Computed values

At the PET-OMAD, quasi-harmonic to first order (on a structure that the potential relaxed and DFT didn't) level, hexagonal Zr2PN (P6_3/mmc) shows an αL (directional avg., 300 K, ML potential) of 8.3 10⁻⁶/K, a MLIP-predicted mean CLTE, 300 K to 1000 K of 9.4 10⁻⁶/K, a Grüneisen γ (300 K, ML potential) of 1.81, an axial thermal expansivity along a at room temperature using a machine-learned force field of 4.4 10⁻⁶/K, a coefficient of thermal expansion in the b direction at room temperature calculated with a machine learning interatomic potential of 4.4 10⁻⁶/K and a linear thermal expansion coefficient αc at room temperature calculated with a machine learning interatomic potential of 16.1 10⁻⁶/K. At the PET-OMAD, quasi-harmonic to first order (on a structure that the potential relaxed and DFT didn't) level, rhombohedral Pd3Tl2Se2 (R-3m) shows an αL (directional avg., 300 K, ML potential) of 23.8 10⁻⁶/K, a Grüneisen γ (300 K, ML potential) of 2.21, an axial thermal expansivity along a at room temperature using a machine-learned force field of 12.0 10⁻⁶/K, a coefficient of thermal expansion in the b direction at room temperature calculated with a machine learning interatomic potential of 12.0 10⁻⁶/K and a linear thermal expansion coefficient αc at room temperature calculated with a machine learning interatomic potential of 47.3 10⁻⁶/K.